We ran r2SCAN on HSE06 geometries on the H(i)-O(N) complex in BN in F-43m (charge +1, spin 1/2, about C3v symmetry, nucleus: B with 1 H at 1.22 Å and 3 N at 1.51 Å, 1.22 Å from the atom with the most spin) (remark: this charge is never the stable one) and found that its CQ(¹¹B) is 0.11 MHz and its Voronoi atomic spin population ρ is 0.265 electrons.